Simulation summary

KPbF3 [No. 221]; TPSS; directional harmonic mean hole mass ⟨1/mh*⟩⁻¹: 0.351 m₀; GH: 14.77 GPa; Young's modulus (Voigt–Reuss–Hill average): 39.61 GPa; second-order elastic constant C11: 91.99 GPa; second-order elastic constant C12: 16.34 GPa
Li2BaAsP [No. 107]; PET-MAD-S 1.6 (machine-learned potential); GH: 39.96 GPa; Young's modulus (Voigt–Reuss–Hill average): 91.63 GPa; second-order elastic constant C11: 103.7 GPa; second-order elastic constant C12: 24.34 GPa; second-order elastic constant C13: 17.68 GPa; second-order elastic constant C33: 70.12 GPa